Simulation summary

- the reaction MoO2(NH)Br* → MoO2Br* + NH* on Mo/N-terminated β-Mo2N(001): rev-vdW-DF2 length of the breaking Mo-N bond in the transition state 3.19 Å, ν_imag of the transition state (magnitude, slab frozen) 144 cm⁻¹, net atomic Bader charges summed over the adsorbate in the transition state -1.78 e, zero-point vibrational energy correction to the forward reaction barrier -0.06 eV
- reaction Mo(N(CH3)2)4* → Mo(N(CH3)2)3* + N(CH3)2* on Mo(110) precovered with 4.6 H per nm², periodic surface cell of 1.75 square nanometres: rev-vdW-DF2 length of the breaking Mo-N bond in the transition state 2.81 Å, ν_imag of the transition state (magnitude, slab frozen) 76 cm⁻¹, net atomic Bader charges summed over the adsorbate in the transition state -0.88 e, zero-point vibrational energy correction to the forward reaction barrier -0.01 eV